| compound | space group | system | theory | remark | result |
|---|---|---|---|---|---|
| Cd₂Sn₂AsSb₃ | C2 | +3% uniaxial strain along [100] | PBEsol | - | wavenumber of the lowest-lying optical phonon at the Brillouin zone centre (negative if imaginary) 34.59 cm^-1 |
| Li₄CaN₂ | R-3m | - | PET-OMat-S (machine-learned potential) | - | wavenumber of the lowest-lying optical phonon at the Brillouin zone centre (negative if imaginary) -114.6 cm^-1 |
| Mg₂PbSnSe₄ | Pmm2 | - | r2SCAN | - | wavenumber of the lowest-lying optical phonon at the Brillouin zone centre (negative if imaginary) -54.81 cm^-1 |
| Mo₄S₂Se₅Te | P3m1 | - | GFN1-xTB (tight binding) | doubtful: it relaxed to a cell whose proportions differ from the given one's by over 8% | wavenumber of the lowest-lying optical phonon at the Brillouin zone centre (negative if imaginary) 15.26 cm^-1 |
| RbPbIrH6 | P3m1 | on the lattice of CsPbIrH6 | r2SCAN | - | wavenumber of the lowest-lying optical phonon at the Brillouin zone centre (negative if imaginary) 57.61 cm^-1; average ε_∞ 4.336; directionally averaged long-wavelength refractive index 2.082; extraordinary minus ordinary refractive index -0.509 |
| Mo₂CrMn₃ | R-3m | - | r2SCAN | - | wavenumber of the lowest-lying optical phonon at the Brillouin zone centre (negative if imaginary) 135.7 cm^-1 |
| copper(I) tetrabromoaluminate | I-4 | - | PBEsol0 | - | wavenumber of the lowest-lying optical phonon at the Brillouin zone centre (negative if imaginary) 43.88 cm^-1 |
| Mg₄Se₃Te | Cm | -0.5% uniaxial strain along [010] | PBEsol | - | wavenumber of the lowest-lying optical phonon at the Brillouin zone centre (negative if imaginary) 43.80 cm^-1; average ε_∞ 5.006; directionally averaged long-wavelength refractive index 2.237 |
| Hf₂PtAl₃ | Cmmm | - | PET-OMat-S (machine-learned potential) | - | wavenumber of the lowest-lying optical phonon at the Brillouin zone centre (negative if imaginary) 80.07 cm^-1 |
| InGaO₃ | Cmc2₁ | +1.5% uniaxial strain along [100] | r²SCAN+D3(BJ) | - | wavenumber of the lowest-lying optical phonon at the Brillouin zone centre (negative if imaginary) 76.59 cm^-1 |
| ZrAuCd₄ | P6/mmm | on the lattice of ZrAuZn4 | PET-OMAD-S (machine-learned potential) | - | wavenumber of the lowest-lying optical phonon at the Brillouin zone centre (negative if imaginary) -76.74 cm^-1 |
| Rb₂GeF₄Br₂ | I4/mmm | - | r2SCAN | - | wavenumber of the lowest-lying optical phonon at the Brillouin zone centre (negative if imaginary) 28.86 cm^-1; average ε_∞ 2.264; directionally averaged long-wavelength refractive index 1.505; extraordinary minus ordinary refractive index 0.096 |
| Ba₄AsSe₂Cl | P2/m | - | PET-MAD-S 1.6+D3(BJ) (machine-learned potential) | - | wavenumber of the lowest-lying optical phonon at the Brillouin zone centre (negative if imaginary) 50.84 cm^-1 |
| V2In | I4/mmm | - | HISS | - | wavenumber of the lowest-lying optical phonon at the Brillouin zone centre (negative if imaginary) 170.6 cm^-1 |
| KAlS₂ | I-42d | on the lattice of KAlSe2 | r2SCAN | - | wavenumber of the lowest-lying optical phonon at the Brillouin zone centre (negative if imaginary) 34.46 cm^-1; average ε_∞ 3.581; directionally averaged long-wavelength refractive index 1.892; extraordinary minus ordinary refractive index -0.055 |
| Zn₄S₂SeTe | Pm | - | r2SCAN | - | wavenumber of the lowest-lying optical phonon at the Brillouin zone centre (negative if imaginary) 49.73 cm^-1; average ε_∞ 6.256; directionally averaged long-wavelength refractive index 2.501 |